Task: estimate the PET-OMat-S (machine-learned potential) result for Bi₄SnTe₄ in #12.
Answer: cell volume per atom 36 Å^3/atom

Q: What does rev-vdW-DF2 give for SnPt2S2Se4 in P3m1?
A: The cell volume per atom is 22 Å^3/atom.